Task: estimate the DFT (r2SCAN) result for InPtPd4 in Cmmm, No. 65.
Answer: real part of the relative permittivity at 633 nm -11 and imaginary dielectric function ε2(633 nm) 18

Q: What does DFT (r2SCAN) give for CrBi6O12 in R-3, No. 148?
A: The effective mass of holes in the a–b plane is 0.74 mₑ and the effective mass of holes in the c direction is 4.0 mₑ.